Simulation summary

When the (10-11) surface plane of hexagonal Mg3Ba (P63/mmc) (film 8.2 angstroms in thickness) is calculated with r2SCAN meta-GGA (remark: doubtful: the cell, or its vacuum, may be too small for this result), the surface energy σ is 0.4 J/m^2.
When the (10-10) surface plane of hexagonal GaNiPtSc (P63mc) (film 7.2 angstroms in thickness) is calculated with r2SCAN+rVV10 (remark: doubtful: it includes the strain energy of another functional's geometry), the surface energy σ is 2.3 J/m^2.